Computed values

With r2SCAN with spin-orbit coupling, we obtain for Au₄InSb₃ [P-6m2] a magnitude of E_node − E_F for the nearest Weyl or Dirac node (r2SCAN) of 0.55 eV and a r2SCAN momentum separation of the Weyl points (WPs) lying closest to E_F of 0.063 Å⁻¹.